DFT results

Gd2W2O7 (I4_1/a) by r2SCAN+U -> slope of E_g versus pressure -11.1 meV/GPa, computed derivative of the band gap with respect to ln V 2.21 eV, computed change in the smallest direct energy gap per unit volumetric strain 1.53 eV, d ln M/d ln V 0.03, modulus of hydrostatic compression 199 GPa
ZnNiF5 (P21/c) by r2SCAN+U -> slope of E_g versus pressure 10.0 meV/GPa, computed derivative of the band gap with respect to ln V -0.66 eV, computed change in the smallest direct energy gap per unit volumetric strain -0.46 eV, d ln M/d ln V 0.49, modulus of hydrostatic compression 65.7 GPa
V4SiSe4S4 (F-43m) by r²SCAN -> slope of E_g versus pressure -25.2 meV/GPa, computed derivative of the band gap with respect to ln V 1.38 eV, computed change in the smallest direct energy gap per unit volumetric strain 0.52 eV, d ln M/d ln V 1.45, modulus of hydrostatic compression 54.6 GPa
Ge7Si9 (P1) by r²SCAN -> slope of E_g versus pressure -16.3 meV/GPa, computed derivative of the band gap with respect to ln V 1.40 eV, computed change in the smallest direct energy gap per unit volumetric strain 1.53 eV, modulus of hydrostatic compression 86.1 GPa
In2HfF6 (P-3m1) by r2SCAN+rVV10 -> slope of E_g versus pressure 416 meV/GPa, computed derivative of the band gap with respect to ln V -5.65 eV, computed change in the smallest direct energy gap per unit volumetric strain -1.07 eV, modulus of hydrostatic compression 13.6 GPa
Cd2SeS (P-4m2) by r2SCAN+rVV10 -> slope of E_g versus pressure 37.1 meV/GPa, computed derivative of the band gap with respect to ln V -2.17 eV, computed change in the smallest direct energy gap per unit volumetric strain -2.17 eV, modulus of hydrostatic compression 58.4 GPa
dirubidium trimolybdate (C2/c) by r²SCAN -> slope of E_g versus pressure -16.5 meV/GPa, computed derivative of the band gap with respect to ln V 0.37 eV, computed change in the smallest direct energy gap per unit volumetric strain 0.44 eV, modulus of hydrostatic compression 22.2 GPa
Sr9As4S15 (R3m) by r2SCAN+rVV10 -> slope of E_g versus pressure -22.9 meV/GPa, computed derivative of the band gap with respect to ln V 0.97 eV, computed change in the smallest direct energy gap per unit volumetric strain 0.65 eV, modulus of hydrostatic compression 42.1 GPa